Simulation summary

According to HSE06 on r2SCAN+rVV10 geometries, antipolar orthorhombic (Pbca) Hf0.5Zr0.5O2 with Sr on 3.12% of the cation sites and Ta on 6.25% of the cation sites (stress-free, one quasi-random Zr15Hf14Ta2SrO64 cell) (remark: not checked against measurements) has a highest filled level relative to the polar Pca21 phase's (aligned at the anions) of 0.01 eV and a lowest empty level relative to the polar Pca21 phase's (aligned at the anions) of -0.04 eV.

According to RPBE at r2SCAN's lattice, a complex of H in an interstitial position and a P vacancy defect in zincblende GaP (defect charge 0, point group C2v) (remark: the cell may be too small; may depend on the cell's size and k-points) has a mean distance from H to 2 Ga neighbours (for the defect's H) of 1.833 Å.

According to HSE06 (relaxed in HSE06), amorphous indium gallium zinc oxide (In:Ga:Zn = 2:1:1 in atomic ratio) with interstitial oxygen (mean of the values at the individual sites) (remark: a learned potential made the glass; not checked against measurements; it may sooner change its charge at most sites; a lower hop is often missed) has a lowest single-hop barrier (charge -2, the spare oxide ion moves on) of 0.91 eV and a lowest single-hop barrier (charge 0, the O-O bond passes to another pair of O) of 1.41 eV.

At the HSE06 on r2SCAN geometries level, an O atom (bonded to 4 In and 1 Zn; 3.39 Å from the defect) at interstitial H (charge -1; as a hydroxyl; nearest metals Zn at 2.3 Å, Zn at 2.4 Å, In at 2.5 Å, Zn at 2.7 Å and Ga at 2.8 Å) in a-InGaZnO (In:Ga:Zn = 5:1:3) (remark: such values missed their lab check; a learned potential made the glass; the structure isn't a minimum in HSE06; it may ionize in a larger cell; metals trap two of the electrons, and in HSE06 such forms are almost never as stable as charge +1; includes a lasting rearrangement of the glass) shows a quadrupole coupling C_Q of ¹⁷O of -1.25 MHz.

At the LC-ωPBE-D3(BJ)/SMD//B3LYP-D4 level, aqueous-phase rupture of the Si–O linkage in Si(OSiH$_3$)(OH)$_2$-OH, a cluster mimicking SiO$_2$, by HF$_2$⁻ in the presence of NH$_4$⁺ (3 additional explicit water molecules, 1 M preassociated etchant, associative pathway) (remark: this method missed its lab check) shows a Gibbs energy barrier at 25 °C (largest rise from the reactants or any minimum reached first) of 47.7 kJ/mol and a log10 of the Eyring rate per bond in s⁻¹ (25 °C, 1 mol/L of preassociated etchant) of 4.4.

At the r2SCAN level, the V_O-2H complex in a-InZnO with In:Zn = 1:2 (remark: a learned potential made the glass; not checked against measurements; the RPA puts such levels lower in energy) shows a standard deviation over sites of the transition level (+2/0) of 0.18 eV.

At the r2SCAN level, Y on Zr's site next to Y on Zr's site in HfZrO4 (space group Pc) (polar orthorhombic phase, Hf and Zr in alternate (001) planes, charge 0) (remark: such values missed their lab check) shows an initial-state O 1s binding-energy shift from the perfect crystal (one atom 1.1 Å from the defect's centre) of -0.88 eV, an initial-state O 1s binding-energy shift from the perfect crystal (one atom 1.9 Å from the defect's centre) of 0.12 eV, an initial-state O 1s binding-energy shift from the perfect crystal (one atom 2.4 Å from the defect's centre) of -0.46 eV, an initial-state O 1s binding-energy shift from the perfect crystal (one atom 2.8 Å from the defect's centre, the lower in value of 2 sorts there) of -0.31 eV, an initial-state O 1s binding-energy shift from the perfect crystal (one atom 2.8 Å from the defect's centre, the higher in value of 2 sorts there) of -0.20 eV and an initial-state O 1s binding-energy shift from the perfect crystal (one atom 3.0 Å from the defect's centre) of 2.95 eV.

According to ωB97M-V//r2SCAN+rVV10, the ligand transfer F* + BBr3 → Br* + BFBr2, which hands Br to a top Al atom (originally bonded to 6 F) on α-AlF3(01-12) at its sixfold site (1.92 nm² cell) (remark: not checked against measurements) has an energy of the most strongly bound state found (relative to the separated reactants) of -1.62 eV and a reaction energy (from the most strongly bound state found to the separated products) of 1.24 eV.

According to ωB97M-V//ωB97X-D3(BJ), the gas-phase dissociative ionization e⁻ + AsMe2(SiMe3) → AsMe2 + SiMe3⁺ + 2 e⁻ (remark: not checked against measurements) has a thermochemical threshold energy at 0 K of 8.92 eV.

According to r2SCAN on HSE06 geometries, a complex of Hf at the La position and F at the O position in A-type La$_2$O$_3$ (charge -1, spin 1/2, on the O site with 6 La at a mean 2.73 Å, about C1 symmetry, nucleus: La with 6 O at 2.35 to 2.91 Å and 1 F at 2.76 Å, with the most spin) (remark: the cell is far too small for this state) has a net spin on the atom (in its Voronoi cell) of 0.123 electrons.

At the r2SCAN+rVV10 level, Ti substituting for Al at the coincidence interface of Al-terminated θ-CuAl2(001) with two sheets of graphene (substitutional solute, most compressed Al site, 1.08 nm² of interface per solute atom, 3:20 commensurate surface cells, in-plane rotation 15°, graphene strained 3.5% and -0.4%) (remark: not checked against measurements; an idealized interface, with no sites tried inside the graphene) shows a segregation energy from a substitutional site in bulk CuAl2 (negative if bound) of 0.24 eV.

According to r2SCAN, 12.5 cat% Al-doped polar orthorhombic ZrO$_2$ (Pca21) with charge-compensating vacancies on 3.12% of the oxygen sites and dopants sequentially filling neighboring cation layers perpendicular to the c axis (no external stress, supercell composition Zr$_{28}$Al$_4$O$_{62}$) (remark: the polar phase is strongly distorted) has a mean static permittivity (at fixed strain) of 26.9, a static permittivity along the long axis a (at fixed strain) of 20.5, a static permittivity along b (at fixed strain) of 28.8 and a static permittivity along the polar axis c (at fixed strain) of 31.3.

At the harmonic transition-state theory on r2SCAN+rVV10//rev-vdW-DF2 level, the surface dissociation step SiHCl$_3$* + * → SiHCl$_2$* + Cl* on Si/Ti-terminated Ti$_5$Si$_3$(0001) (remark: the same calculation in rev-vdW-DF2 missed its lab check on barriers; the saddle has no imaginary mode on a rigid slab; run without spin, with rev-vdW-DF2's change with spin added; the program warned about an electronic state; the barrier may be too low, as DFT didn't follow the whole path; it probably has a faster way to split) shows a log10 of the reaction probability per collision from the gas (300 °C) of 0.0.

At the HSE06 ΔSCF on r2SCAN geometries level, an In atom (neighbours O at 2.01, 2.10, 2.11 and 2.21 Å; H at 1.75 Å; nearest metal In at 3.16 Å; 1.75 Å from the defect) at an O vacancy holding two H (charge 0; as two H on metals; the missing O was bonded to 3 In and 1 Ga; nearest metals In at 2.1 Å, Ga at 2.2 Å, In at 2.4 Å, In at 2.4 Å and Ga at 3.7 Å) in a-InGaZnO (In:Ga:Zn = 3:2:1) (remark: not checked against measurements; a learned potential made the glass) shows a core-level In 3d binding-energy shift (relative to its element's mean in the defect-free film) of -0.74 eV.

According to rev-vdW-DF2, monolayer PtSSe on monolayer PtSe$_2$, S-Pt-Se from the bottom, in the stacking halfway between AbC AcB and AbC BaC (anion positions in capital letters, lowest plane first, strained to remove the lattice mismatch) (remark: not checked against measurements; sensitive to the choice of valence shells) has an energy relative to AbC AcB stacking of 23.26 meV per unit cell and an interlayer spacing between the facing atomic planes of 2.888 Å.

At the r2SCAN+rVV10 level, a single Ru adatom on Ir(111) with a quarter monolayer of C (remark: not checked against measurements; the search for paths was incomplete; the added element's arrangement is assumed) shows a hopping diffusion barrier in the easiest direction of 1.416 eV.